Computed values

Within r2SCAN+rVV10, Hf0.5Zr0.5O2:Ce (Pca2₁, Ce on 12.5% of cation sites) (clamped to the polar phase's (111) plane at +2% biaxial strain, in its own lowest orientation, one quasi-random Hf14Zr14Ce4O64 cell) is found to have a mean Ce charge state from Bader partitioning, positive for electron loss of 2.42 e, a mean Hf charge state from Bader partitioning, positive for electron loss of 2.73 e, a mean Zr charge state from Bader partitioning, positive for electron loss of 2.69 e and a mean O charge state from Bader partitioning, positive for electron loss of -1.34 e.